DFT results

monoclinic Ge₃Si₂C in Cm (at 12 GPa) was studied in DFT-HSE06, where its average DOS within approximately ±0.2 eV of the Fermi level equals 0.043 states/eV per atom.
MoSn2 in Fddd was studied in LDA+SOC, where its average DOS within approximately ±0.4 eV of the Fermi level equals 0.530 states/eV per atom.
Within DFT-HSE06, tetragonal ZnHg₂BeTe₄ in P4̄m2 is found to have a ΔE_f of -0.38 eV atom⁻¹.
Within EV93, Hf4SnS5Se5 in P3m1 is found to have a hole effective mass m_h* harmonically averaged over directions of 0.301 mₑ.
Within DFT-r2SCAN, rhombohedral LiBrF₆ in R3̄m is found to have a ΔE_f of -1.45 eV atom⁻¹.
Within DFT (LDA), orthorhombic TiSi in Cmmm is found to have a V/N of 13.7 A^3/atom.
Within rVV10, rhombohedral TaTe₂ in R3̄m is found to have a mass density of 8.525 g cm⁻³, an average nearest-neighbour interatomic distance of 2.833 angstrom, a length of lattice vector a of 3.741 angstrom, a unit-cell edge length c of 42.07 angstrom and a mean Te-site bond distance (CN = 3) of 2.834 angstrom. In the lab, TaTe2 (C2/m) shows a density of 9.4 g/cm³.
Within PET-OMat-S (machine-learned potential), Ru2AgCu3 in Amm2 is found to have a V/N of 13.8 A^3/atom.
cubic Fe₁₅Pt in Pm3̄m (-0.5% uniaxial strain along [001]) was studied in DFT-PBEsol, where its mass density equals 9.484 g cm⁻³, its average nearest-neighbour interatomic distance equals 2.420 angstrom, its shortest Pt nearest-neighbour distance equals 2.506 angstrom, its first-shell Pt bond distance (max.) equals 2.834 angstrom and its mean transverse normal strain equals 0.177 %.
tetragonal GaAlPt₁₀As₂ in I4/mmm was studied in HSEsol, where its average DOS within approximately ±0.4 eV of the Fermi level equals 0.119 states/eV per atom, its VRH shear modulus G equals 84.18 GPa, its polycrystalline Young's modulus (Hill) equals 226.5 GPa, its elastic stiffness constant C11 equals 397.6 GPa, its elastic stiffness constant C12 equals 142.2 GPa and its elastic stiffness constant C13 equals 198.7 GPa.
Within PET-MAD-S 1.6+D3(BJ) (machine-learned potential), tetragonal GaCd₂AgS₄ in I4̄2m (remark: without LO-TO splitting) is found to have a highest Γ-point phonon frequency of 343 cm⁻¹.
Within DFT-PBEsol, tetragonal CrLiKO₄ in I4̄ (+1% biaxial strain in the (001) plane) is found to have a strain-induced change in total energy of 0.225 meV/atom and an average of the two in-plane principal stresses (tension taken as positive) of 0.309 GPa.
orthorhombic Zn₃Hg₂MgSe₆ in Pmm2 was studied in DFT-r2SCAN, where its hole effective mass m_h* harmonically averaged over directions equals 0.234 mₑ and its median optical transition energy E_med equals 5.080 eV.
monoclinic C₅FeO₅ in C2/c (-1.2% biaxial strain in the (100) plane) was studied in r2SCAN+rVV10, where its strain-induced change in total energy equals 0.309 meV/atom and its average of the two in-plane principal stresses (tension taken as positive) equals -0.308 GPa.
BeCd6S7 in R3m was studied in DFT-HSE06, where its theoretical E_g equals 2.28 eV.
Within DFT-PBEsol, trigonal NiRuCoSi₆ in P3m1 is found to have a ΔE_f of -0.47 eV atom⁻¹.
Within DFT-HSE06, tetragonal Bi₂Ca₅O₂ in P4/mmm (+3.6% biaxial strain in the (001) plane) is found to have a theoretical E_g of 1.59 eV.
Within DFT-HSE06, tetragonal Ni₄Pt in I4/mmm (spins ferromagnetic) (remark: doubtful: the cell isn't fully relaxed) is found to have a theoretical E_g of 0.00 eV.
rhombohedral CuGePSe in R3m (+1.5% biaxial strain in the (10-10) plane) was studied in DFT-r2SCAN, where its theoretical E_g equals 0.00 eV.
L12 Pd₃V was studied in DFT-r2SCAN (remark: doubtful: the cells may be in different spin or electronic states, so their differences needn't come from the stated change), where its average DOS within approximately ±0.2 eV of the Fermi level equals 1.208 states/eV per atom, its ⟨v_F⟩ equals 2.336 10⁵ m/s, its spin polarization near the Fermi level equals 79.69 % and its largest on-site spin moment equals 1.689 μB.
GeH4 in I-43m was studied in rev-vdW-DF2 (remark: doubtful: two programs disagree under rev-vdW-DF2), where its V/N equals 14.6 A^3/atom.
Within HSE12, monoclinic Co₈BC₃ in C2/m (no spin) (remark: doubtful: it includes the strain energy of another functional's geometry) is found to have a total energy with respect to the ferromagnetically initialised solution of 502.8 meV per Co atom.
Within CAM-B3LYP, monoclinic HgZn₂Se₂Te in Cm (on the lattice of Cd2HgSe2Te) is found to have a theoretical lowest direct bandgap of 2.941 eV.
Within DFT-r2SCAN, monoclinic Al₂Ga₃N₃P₂ in Cm is found to have a mean Ga-site bond distance (CN = 4) of 2.131 angstrom.
Within r2SCAN+D3(BJ), monoclinic C₆H₆BrN in P2₁/m (at 3 GPa) (remark: doubtful) is found to have a hole effective mass m_h* harmonically averaged over directions of 3.076 mₑ.
Within vdW-DF-cx, orthorhombic SAsF₃ in Pnma is found to have an electron effective mass m* of 1.82 mₑ.
Within optPBE-vdW, Fe4Pt5Ni in P4/mmm (at 6 GPa) is found to have an average DOS within approximately ±0.2 eV of the Fermi level of 0.903 states/eV per atom, a spin polarization near the Fermi level of -32.40 % and a largest on-site spin moment of 2.850 μB.
rhombohedral CuGdSTe in R3̄m (-0.5% uniaxial strain along [0001]) was studied in DFT-HSE06, where its largest on-site spin moment equals 6.871 μB.
Within rVV10, monoclinic C₁₀H₄N₄S₄ in P2₁/c (remark: doubtful) is found to have a hole effective mass m_h* harmonically averaged over directions of 1.172 mₑ.
orthorhombic SiGe in Pmma was studied in DFT (LDA) (remark: doubtful: it includes the strain energy of another functional's geometry), where its total energy with respect to the P4322-ordered phase equals 0.190 meV/atom.
Within DFT-PBEsol, rhombohedral SnCaC₂O₆ in R3̄ (+1.5% biaxial strain in the (0001) plane) is found to have a hole effective mass m_h* harmonically averaged over directions of 2.366 mₑ, a strain-induced change in total energy of 1.849 meV/atom and an average of the two in-plane principal stresses (tension taken as positive) of 1.573 GPa.
tetragonal Ga₂B₃N₃P₂ in I4̄m2 (at 6 GPa) was studied in DFT-PBEsol, where its V/N equals 9.7 A^3/atom.